Calculated properties

According to PBEsol ΔSCF on r2SCAN+rVV10 geometries, a surface Zn atom (bonded to 3 O, and to C of the adsorbate; 1.1 Å below the adsorbate-free surface's top heavy atom) beside intact adsorbed CO on hydroxylated wurtzite ZnO(0001) (5.6 bridging OH/nm²) (surface coverage 0.92 nm⁻²) (remark: the slab has an unscreened polarization field; the slab's own field lowers the top's lines by roughly 0.2 eV against the substrate's; its calibration, in a metal, may not carry over; a bond of the surface opens) has a Zn 2p3/2 core-level binding energy (CLBE, from the surface's pre-adsorption vacuum level, aligned to one measured peak) of 1024.23 eV. At the HISS level, an N vacancy near the interface of Si3N4 on the polar faces of GaN (3.4 Å into the amorphous Si3N4 from interface 1, the Ga face, (0001), of GaN against Si3N4) (remark: one site in one model; the same calculation in HSE06 missed its lab check) shows an ε(+1/0) − E_VBM, GaN of 3.22 eV and an ε(0/-1) − E_VBM, GaN of 3.67 eV. According to DD-RSH-CAM, Bi_{S} in rhombohedral MoS2 (site 3a, first coordination shell 3 × Mo, average site–Mo distance 2.40 Å) (remark: this method missed its lab check) has a highest thermodynamically stable charge state of 0.00 e and a minimum stable charge state of -1 e. According to DD-PBE0 on HSE06 geometries, a B_{N}-C_{N} pair in h-BN (space group P63/mmc, No. 194) (at the measured lattice, charge 0, spin 1/2, about C1 symmetry, nucleus: B with 2 N at 1.43 to 1.45 Å and 1 C at 1.54 Å, 2.56 Å from the atom with the most spin) has an isotropic hyperfine parameter a for ¹¹B of 11.7 MHz, a ¹¹B anisotropic hyperfine constant b (A∥ = a + 2b) of 2.02 MHz, a ¹¹B quadrupolar coupling constant CQ of 3.98 MHz and a N↑ − N↓ in the atom's Voronoi cell of 0.024 electrons. According to HSE06, a Ga atom (bonded to 3 O at 2.00 to 2.21 Å; 1.8 Å from the defect's centre; 0.9 Å into the amorphous Al2O3 from the interface) at an O vacancy (charge 0; 1.9 Å into the amorphous Al2O3 from the interface) in a stack of amorphous Al2O3 on amorphous InGa3Zn2O8 (remark: one small model of the interface) has a ground-state intrinsic atomic orbital charge q_IAO of Ga of 0.55 e. At the PBEsol level, an isolated Ru adatom on Ag(111) under 1.5% biaxial compressive strain (remark: the same calculation in r2SCAN+rVV10 missed its lab check on metal adatoms) shows an adsorption energy relative to the free atom (negative = bound) of -3.034 eV. At the HSE06-D3(BJ)//r2SCAN+rVV10 level, the reaction O-H* + O-Sn(iPr)(NMe2)2* → (O)2Sn(iPr)(NMe2)* + HNMe2 (later ligand exchange; following O-H* + Sn(iPr)(NMe2)3 → O-Sn(iPr)(NMe2)2* + HNMe2; the grafted Sn is bonded to one O of the surface) on a-SiO2 slab with a surface OH concentration of 4.1 per nm² (slab area 1.45 nm² per cell) (remark: one patch of a glass that a learned potential made) shows a calculated pre-reaction bandgap of the thin slab with surface states included of 4.74 eV, a position of the slab's highest filled level on the vacuum scale prior to the reaction step of -5.71 eV, a position of the initial slab's lowest empty electronic state relative to E_vac of -0.97 eV and a calculated thin-slab band gap including surface states at the transition state of 4.51 eV. At the PBEsol level, VSi2 (space group P6222, No. 180) (C40 phase, pure shear stress on the (11-21) plane in the [-12-1-3] direction) (remark: not checked against measurements) shows an engineering shear strain γ at the ideal shear strength of 21 %. According to r2SCAN with HSE06 band edges + a polaron self-interaction correction, Sr on Hf's site in HfZrO4 (space group Cmmm) (remark: such peaks were too low in GaN) has an emission peak energy for radiative electron capture in charge state -1 of 3.16 eV. At the harmonic transition-state theory on r2SCAN+rVV10//rev-vdW-DF2 level, the reaction Al(N(CH3)2)(Cp)* → Al(Cp)* + N(CH3)2* on Al/Cu-terminated η2-CuAl(001) (axes b < c < a) (remark: the same calculation in rev-vdW-DF2 missed its lab check on barriers; no saddle was found on the path) shows a 200 °C forward rate constant, log10(k/s⁻¹) of 5.2, a 300 °C forward rate constant, log10(k/s⁻¹) of 6.8, a 400 °C forward rate constant, log10(k/s⁻¹) of 8.0 and a log10(k_rev/s⁻¹) at 300 °C, per site at unit coverages of 13.1. According to PBE0-D3(BJ)/SMD//B3LYP-D4, wet-chemical scission of the organosilicate low-k model compound Si(OSiH3)(CH3)2–OSiH3 at its Si–O bond by HF combined with H3PO4 in aqueous medium (3 more waters included explicitly, 1 mol dm⁻³ etchant with its components already associated, proceeds associatively) (remark: this method missed its lab check; in ωB97M-V/SMD it lies below a neighboring minimum, so is no barrier from that side) has a free energy of the second transition state (Si–O bond breaking and hydrogen transfer) with respect to the isolated reactants at 25 °C of 80.0 kJ/mol. According to ωB97M-V/C-PCM//B3LYP-D4, the aqueous reaction HCl + Si(OH)3(OIn(OH)2(H2O)) → Si(OH)4 + InCl(OH)2(H2O) (undissociated molecules at 1 mol/L in pure water, no explicit solvent) (remark: checked against only a few measurements) has a reaction free energy at 25 °C of -71.3 kJ/mol. According to HSE06 on r2SCAN geometries, a Ga atom (bonded to 4 O; to 5 O without the defect; 3.72 Å from the defect) at an O vacancy with one H 3.0 Å away (charge -1; as H on metal; the missing O was bonded to 3 Ga; the metals nearest to the vacant site are Ga at 1.4 Å, Ga at 1.7 Å, Ga at 2.2 Å, Ga at 3.5 Å and Ga at 3.5 Å) in amorphous oxide of In and Ga in the atomic ratio 1:5 (remark: such values missed their lab check; a learned potential made the glass; metals trap two of the electrons, and in HSE06 such forms are almost never as stable as charge +1; includes a lasting rearrangement of the glass) has a C_Q (e²qQ/h) of ⁷¹Ga of 27.2 MHz. According to r2SCAN, a Ga atom (bonded to 5 O; 3.95 Å from the defect) at interstitial H (charge +1; as a hydroxyl; nearest metals Ga at 2.4 Å, Ga at 2.4 Å, Ga at 2.6 Å, Zn at 2.7 Å and Zn at 3.1 Å) in amorphous oxide of Ga and Zn in the atomic ratio 5:1 (remark: not checked against measurements; a learned potential made the glass; without the cell's charged background, about 0.2 eV higher per unit of positive charge; with the core hole its sign may differ) has an initial-state ΔBE(Ga 1s) vs. the Ga mean in the defect-free film of 0.06 eV and a change in the atom's initial-state Ga 1s binding energy on introducing the defect of 0.25 eV. At the HSE06 level, Ca_{Y} in cubic Y2O3 (space group Ia-3, No. 206) (charge 0, spin 1/2, on the Y site with 6 O at a mean 2.28 Å, about C1 symmetry, nucleus: Ca with 6 O at 2.29 to 2.52 Å, part of the defect, 2.52 Å from the atom with the most spin) (remark: a lower, rearranged state exists; the isotropic part lacks core polarization) shows a ⁴³Ca Fermi-contact hyperfine constant of 1.03 MHz and an anisotropic ⁴³Ca hyperfine constant b (A∥ = a + 2b) of -0.67 MHz. According to r2SCAN+rVV10, a surface Ru atom (bonded to 2 H and 9 Ru; level with the adsorbate-free surface's top heavy atom) beside intact adsorbed CF2 on H-covered Ru(0001) (θ = 1 ML, fcc sites) (surface coverage 0.99 nm⁻²) (remark: at best metastable, as a reacted form is lower; a bond of the surface opens) has a minimum bond distance r_min(Ru–H) of 1.93 Å, a longest Ru–H bond length of 1.94 Å, a shortest Ru–Ru bond length of 2.56 Å and a longest Ru-Ru bond distance of 2.72 Å.